crystal  space group  case  observed  method  remark  effective mass of electrons [m_e]
ordered PbHf0.5Ti0.5O3  Fm-3m, no. 225  -  -  DFT-r2SCAN  doubtful  0.85
LaYAl2O6  I-42m  +2.4% biaxial strain in the (001) plane  -  DFT-PBE  -  0.69
SnCSi2O8  Imm2, no. 44  external pressure of 5 GPa  -  DFT-r2SCAN  -  0.42
Li6SbBi  R-3m  +1% biaxial strain in the (0001) plane, other dimensions held  -  SCAN  -  0.33
HfZrTi2O8  C222  +2% biaxial strain in the (100) plane  -  GLLB-SC  doubtful  1.13
zinc-blende cadmium monosulfide  F-43m, no. 216  external pressure of 1 GPa  CdS (phase not stated) at ambient pressure: electron mass 0.2 m_e (isotropic)  DFT-PBE  -  0.12
gamma-bismuth tin oxide  -  -  -  DFT-PBEsol  -  0.38
ZnTlGaO4  R3m  at 3 GPa  -  WC  -  0.13